{"formula": "21R-SiC", "case": "biaxially strained by +1.5% in the (11-20) plane, cell otherwise fixed", "measured": "unstrained SiC (6H, P63mc): hole mass = 1 m_e", "xc": "GFN1-xTB (tight binding)", "hole effective mass (harmonic mean over directions) [m0]": 0.962, "ΔE vs. the undeformed cell [meV per atom]": 7.803, "average in-plane normal stress (+ tensile, − compressive) [GPa]": 7.168}
{"formula": "orthorhombic Rb2Zn3GeAs4", "sg": "C222", "case": "+1% isotropic strain within the (001) plane", "xc": "DFT-PBEsol", "volume per atom [Å3/atom]": 24.4}
{"formula": "trigonal ordered HgS0.5Se0.5", "sg": "P3m1", "xc": "PET-OMat-S (machine-learned potential)", "G_Hill [GPa]": 14.72, "Young's modulus (Voigt–Reuss–Hill average) [GPa]": 39.78, "elastic constant C11 [GPa]": 64.28, "elastic constant C12 [GPa]": 37.25, "elastic constant C13 [GPa]": 30.48, "elastic constant C33 [GPa]": 77.13}
{"formula": "monoclinic Ni2Cu3", "sg": "C2/m", "case": "biaxially strained by +1.5% in the (100) plane, cell otherwise fixed", "xc": "PET-MAD-S 1.6 (machine-learned potential)", "ΔE vs. the undeformed cell [meV per atom]": 5.850, "average in-plane normal stress (+ tensile, − compressive) [GPa]": 5.467}